First-principles data

Vanadium incorporated on the Re sublattice in titanium rhenium silicide TiReSi (P31m) (1 out of 9) was studied in PBEsol, where its density of states N(E) averaged over approximately EF ± 0.4 eV equals 0.423 states/eV per atom.
Within optB88-vdW, the tantalum boride Ta2B (I4/mcm) is found to have a density of states N(E) averaged over approximately EF ± 0.4 eV of 0.452 states/eV per atom.
Within r2SCAN, the point defect B_C in ZrTiCN (R3m) (1 out of 7) is found to have a density of states N(E) averaged over approximately EF ± 0.4 eV of 0.283 states/eV per atom.
double perovskite WCuSr2O6 was studied in TPSS (remark: doubtful), where its density of states N(E) averaged over approximately EF ± 0.4 eV equals 0.087 states/eV per atom and its spin polarisation of the electronic states near the Fermi level equals -61.50 %.
Within r2SCAN, the point defect S_N (site 1 of 7) in ZrHf7CN7 (P1) (1 out of 14) is found to have a density of states N(E) averaged over approximately EF ± 0.4 eV of 0.224 states/eV per atom.
Within PBEsol, the sodium barium nitride NaBa3N (P63/mmc) is found to have a density of states N(E) averaged over approximately EF ± 0.4 eV of 0.780 states/eV per atom.
Within AM05, TaNbW12 intermetallic (Cmmm) is found to have a density of states N(E) averaged over approximately EF ± 0.4 eV of 0.408 states/eV per atom and an energy of mixing ΔE_mix (reference states: TaW6 and NbW6, both in space group I4/mmm) of 0.439 meV atom⁻¹.
Within AM05, the hafnium zirconium titanium nitride HfZr2Ti2N5 (I4/mmm) is found to have a density of states N(E) averaged over approximately EF ± 0.4 eV of 0.396 states/eV per atom.
Within PBE+D3(BJ), HfTiS2Se2 (P2/m) (remark: doubtful) is found to have a density of states N(E) averaged over approximately EF ± 0.4 eV of 0.184 states/eV per atom.
C substituting for N (site 2 of 3) in HfZr4N5 (C2/m) (1 in 15) was studied in PBEsol, where its density of states N(E) averaged over approximately EF ± 0.4 eV equals 0.306 states/eV per atom.
delta1-MoN was studied in PBE+SOC, where its density of states N(E) averaged over approximately EF ± 0.4 eV equals 0.568 states/eV per atom.
Within PBEsol, the neutral point defect Vac_Si (site 2 of 5) in Ti8Si7Ge (P2/m) (calculated in a cell of 32 atoms) is found to have a density of states N(E) averaged over approximately EF ± 0.4 eV of 0.673 states/eV per atom.